DFT results

compound  symmetry  case  theory  remark  result  measured
Ga7AlAs7Sb  R3m  neutral vacancy on the Ga sublattice (site 2 of 7), pure-element reservoirs, 48-atom supercell  r2SCAN+D4  doubtful: it includes the strain energy of another functional's geometry  E_form 1.83 eV  -
Hf3Ti3Ge2Si  P-62m  (10-10) slab, 6.0 Å thick  optB88-vdW  -  D(E) averaged from about 0.2 eV below to about 0.2 eV above EF 1.386 states/eV per atom  -
rock-salt zinc oxide  -  (110) slab, 6.0 Å thick  PBEsol  -  ionization potential 5.26 eV  ZnO (P63mc): ionisation energy = 7.82 eV (photoemission threshold)
SrNiTeO6  P312  (11-20) slab, 7.5 Å thick  r2SCAN+rVV10  doubtful: the cells may be in different spin or electronic states, so their differences needn't come from the stated change  specific surface energy 1.65 J m-2  -
Pb2CdSTe2  P-3m1  (11-20) slab, 4.3 Å thick  r2SCAN  -  specific surface energy 0.14 J m-2  -
LaPt2Ge  Pnma  (110) slab, 7.7 Å thick  PBEsol  -  specific surface energy 1.18 J m-2  -
Zr3HfTi2Pd6  Cmmm  -  MS-PBEl  -  enthalpy of formation -0.66 eV/atom  -
layered hexagonal MgMoN2  -  Na atom occupying a Mo lattice site, 1 in every 8 substituted  BEEF-vdW  -  ΔE_sub 5.90 eV  -
SrCa3AgPd3  Pmm2  -  SOGGA  doubtful: it includes the strain energy of another functional's geometry  enthalpy of formation -0.42 eV/atom  -
RuCo2Ni3Al6  I4mm  neutral vacancy on the Al sublattice (site 3 of 3), pure-element reservoirs, 24-atom supercell  rMS-RPBEl  doubtful: it includes the strain energy of another functional's geometry  E_form 3.33 eV  -
Ga6P5Sb  Cm  (010) slab, 5.9 Å thick  HISS  -  E_vac − E_CBM 4.69 eV  -
Ti2MnSe4S2  C2/m  -  r2SCAN  -  magnetization M 0.34 μ_B/atom  -
Hf2CrIn  P4/mmm  neutral O interstitial, cell size N_atoms = 32  SCAN  -  D(E) averaged from about 0.4 eV below to about 0.4 eV above EF 0.611 states/eV per atom  -
SrMg2InSn  I4mm  (100) slab, 4.7 Å thick  HISS  -  D(E) averaged from about 0.2 eV below to about 0.2 eV above EF 0.443 states/eV per atom  -
HgIn2PbBr4  C2/m  -  PBEsol  doubtful: two programs disagree under PBEsol  calculated band gap Eg 0.84 eV  -
C14 Laves phase KNa2  -  (10-10) slab, 6.3 Å thick  HSE06  -  D(E) averaged from about 0.2 eV below to about 0.2 eV above EF 0.574 states/eV per atom  -